crystal & symmetry & system & method & remark & result \\
\hline
5-atom rhodium nucleus on the clean ZrN(100) surface & - & unreacted adsorbed state & GGA-PBEsol & the same calculation in r2SCAN+rVV10 missed its lab check & energy of the heaped or upright form less the flat-lying form -0.88 eV \\
aqueous [Co(C₂O₄)(H₂O)₄]⁺ ion & - & octahedral, singlet, ligand bound by 2 carboxyl O; ligand, in any protonation state: oxalate & B3LYP-D4/C-PCM with 12 explicit outer waters & - & average bond distance between Co and the carboxyl O of the ligand 1.891 Å; average Co–Ow bond distance 1.930 Å; number of H-bonds donated by the solute to the outer waters 8; hydrogen-bond number NHB (donor: outer waters, acceptor: solute) 3 \\
InRh₂La₂ & P4/mbm, tetragonal & - & r²SCAN & - & cell length a 7.677 Å; lattice parameter c 3.971 Å \\
MoCpN adsorbed on Mo/N-terminated β-Mo2N(001) & - & - & rev-vdW-DF2 & - & shortest adsorbate-surface Mo-Mo bond length 2.75 Å; shortest C–Mo bond length between adsorbate and surface 2.47 Å; shortest N–Mo bond length between adsorbate and surface 1.95 Å; d_max(Mo-C) within the adsorbate 2.42 Å; length of the longest C-C bond within the adsorbed species 1.45 Å; d_Mo–N of the adsorbed species 1.80 Å \\
Mo(110), with half a layer of O in threefold hollows (2×1) & - & Al atom (bonded to 3 C, and to O of the surface) of intact adsorbed AlMe3, coverage 0.89 per nm² & r2SCAN ΔSCF on r2SCAN+rVV10 geometries & not checked against measurements; at best metastable, as a reacted form is lower & core-level Al 2p3/2 binding-energy shift (relative to Al bonded to 3 C in gaseous AlMe3, after adding the adsorbate-free surface's work function) -1.40 eV; initial-state part of the Al 2p3/2 shift (relative to Al bonded to 3 C in gaseous AlMe3, after adding the adsorbate-free surface's work function) 0.81 eV; final-state (screening) part of the Al 2p3/2 shift (relative to Al bonded to 3 C in gaseous AlMe3, after adding the adsorbate-free surface's work function) -2.21 eV \\
3-layer stack of BN in Ab Ba Ab stacking & - & stacking sequence read from the bottom up, capital letters denote anions & HSE06 on r2SCAN+rVV10 geometries & not checked against measurements & calculated band gap Eg 5.67 eV \\
reaction RhCp(CO)2* → Rh(CO)2* + (Cp)* on Rh(111) & - & - & r2SCAN+rVV10//rev-vdW-DF2 & this method puts whole depositions too far uphill; the slab's lower magnetic state isn't used & ΔE_rxn (species adsorbed separately) -1.05 eV \\
amorphous oxide with a metal composition of In:Ga:Zn = 3:1:2 & - & In atom (neighbours O at 2.07, 2.12, 2.15, 2.23 and 2.28 Å; nearest metal In at 3.28 Å; 3.01 Å from the defect) at an O vacancy (charge +2; the missing O was bonded to 3 In and 1 Zn; nearest metals Zn at 1.9 Å, In at 1.9 Å, In at 2.6 Å, In at 2.9 Å and In at 3.0 Å) & HSE06 on r2SCAN geometries & such values missed their lab check, which had only other elements; a learned potential made the glass & C_Q (e²qQ/h) of ¹¹⁵In 295 MHz; quadrupolar asymmetry parameter ηQ 0.36 \\
gas-phase dissociative electron attachment e⁻ + Ta(NtBu)(NEtMe)2 → Ta(NEtMe)2⁻ + NtBu & - & - & ωB97M-V//ωB97X-D3(BJ) & not checked against measurements; a ground state's spin is unsure & 0 K thermochemical limit for the reaction 5.74 eV \\
the gas-phase dissociation Ge(SH)2 → Ge(SH) + SH & - & - & B2GP-PLYP-D3(BJ)//ωB97X-D3(BJ) & not checked against measurements & dissociation energy at 0 K 3.27 eV \\
polar o-phase (Pca21) HfO₂ (110) film with 8 layers of metal ions and vacuum on both sides & - & polarization along c, H₂O adsorbed on both sides, 2 per side per 36 Å² surface cell & r2SCAN+rVV10 & not checked against measurements & cation sublattice layer spacing L1–L2 (L1 at the surface, both faces averaged) 1.575 Å; cation sublattice layer spacing L2–L3 (L1 at the surface, both faces averaged) 2.035 Å; cation sublattice layer spacing L3–L4 (L1 at the surface, both faces averaged) 1.585 Å; cation sublattice layer spacing L4–L5 (L1 at the surface, both faces averaged) 2.039 Å \\
gas-phase reaction SMe2 → SMe + Me & - & - & CCSD(T)//PBE0-D3(BJ) & not checked against measurements & bond dissociation enthalpy, ΔH_298 300.2 kJ/mol \\
gas-phase reaction Hf(NEt2)(OMe)3 → Hf(NEt2)(OMe)2 + OMe & - & - & CCSD(T)//PBE0-D3(BJ) & not checked against measurements & bond dissociation enthalpy, ΔH_298 497.4 kJ/mol \\
one copper atom on an unsupported 1T-phase HfSe₂ monolayer with one selenium vacancy on the upper side & - & - & r2SCAN+rVV10 & this method missed its lab check & E_bind at the most favourable binding site, free-atom reference, positive when bound 3.71 eV; penetration transition-state energy vs. free atom -2.72 eV; adsorption energy at the most stable site relative to bulk Cu, negative if more stable than the bulk 0.43 eV; ΔETS for passing through the sheet (ref. bulk Cu) 1.41 eV; ΔE_min (ref. adatom on pristine sheet) -0.84 eV; energy relative to an adatom on the pristine sheet at the transition state for passing through 0.15 eV \\
(3-aminopropyl)triethoxysilane adsorbed on amorphous SiO2 with 4.1 Si-CH3 per nm² & - & undissociated, 0.69 molecules/nm² & r2SCAN+rVV10 & not checked against measurements; one small patch, and a learned potential made the glass & adsorption energy, defined as E(adsorbate/surface) − E(surface) − E(free adsorbate) -0.88 eV \\
perovskite BaTiO3 & - & stress-free, space group R3m, pseudocubic axes a ≤ b ≤ c & GGA-PBEsol & the same calculation in PBEsol on the r2SCAN+rVV10 structure missed its lab check & electronic contribution to the permittivity along a 6.00; optical dielectric constant along the b axis 6.00; cc component of the high-frequency dielectric tensor ε∞ 6.01 \\
the reaction Ni(tmeda)Cl* → Ni(tmeda)* + Cl* on Ni-terminated δ-Ni2Si(100) (axes b < a < c) & - & tmeda: tetramethylethylenediamine & r2SCAN+rVV10//rev-vdW-DF2 & this method puts whole depositions too far uphill & ΔE_rxn (species adsorbed separately) -0.38 eV \\
initially bare MgO(100), after adsorbing 8.5 HBr per nm² & - & 1.41 nm² cell & HSE06//r2SCAN+rVV10 & a rebuilt layer, which a real surface needn't reach & change in vacuum level on surface modification, aligned to the potential in the slab interior 2.51 eV \\
Si-H bond oxidation by H₂O₂ in aqueous solution (Si cluster model Si(SiH₃)₃-H) & - & multistep oxidation in 1 M etchant with 3 extra explicit solvent waters & ωB97M-V/SMD//B3LYP-D4 & this method missed its lab check; the change with temperature is unreliable & Gibbs free energy of activation ΔG‡ at 80 °C for the greatest climb from the reactants or any previously reached minimum 161.6 kJ/mol; per-bond log10 TST rate (rate in s⁻¹) for 1 M etchant at T = 80 °C -11.0 \\
Co(EtCp) adsorbed on Si-terminated CoSi2(111) precovered with 16.1 Si per nm² & - & supercell area of 1.49 nm² & RPBE//rev-vdW-DF2 & the same calculation in rev-vdW-DF2 missed its lab check on clean surfaces & formation energy E_f with respect to solid cobalt and gaseous CH₄ and H₂ 7.30 eV \\
amorphous oxide with a metal composition of In:Ga:Zn = 1:1:2 & - & O atom (bonded to 1 In and 3 Zn at 1.96 to 2.22 Å), undefected host, quenched structure no. 1 & r2SCAN with semicore states & such values missed their lab check; a learned potential made the glass & oxygen-17 quadrupolar coupling C_Q -2.24 MHz \\
porous low-k organosilicate glass (SiCOH) with two methyl groups per three Si atoms (simulated as Si₂₇C₁₈O₄₅H₅₄) & - & reaction Si-CH3 + HCl → Si-Cl + CH4 of one molecule with one Si-CH3 bond, one bond chosen as representative, 1.83 Å long, coordination 3 O + 1 C at the attacked Si and 3 H + 1 Si at the leaving C, angles to the bond at that C 110°, 111°, 111° & r2SCAN+rVV10 & the glass is a bond-switching model & zero-point vibrational energy correction for the pre-reactive complex with respect to the separated molecule and glass 0.05 eV; zero-point correction to ETS, with the free gas and the empty glass as reference 0.05 eV; reaction zero-point correction ΔZPE (vs. free gas and empty glass, by-product outgassed) 0.08 eV \\
nickel disilicide & Fm-3m, cubic & random distribution of interstitial carbon, 5.8 for every 100 atomic sites of the perfect crystal & GGA-PBEsol & many defects may have changed form on relaxing; not fully relaxed & ρ_calc 4.74 g/cm³; relative volume difference from the pristine crystal with the same number of sites (uncertain by 0.5 percentage points or more) 4.6 % \\
the reaction SiClF2* → SiClF* + F* on Co/Si-terminated CoSi(100) & - & - & harmonic transition-state theory on r2SCAN+rVV10//rev-vdW-DF2 & the same calculation in rev-vdW-DF2 missed its lab check on barriers; no saddle was found on the path; the slab's lower magnetic state isn't used & log10 k_fwd (s⁻¹) at 200 °C 8.1; log10 k_fwd (s⁻¹) at 300 °C 9.0; log10 k_fwd (s⁻¹) at 400 °C 9.7 \\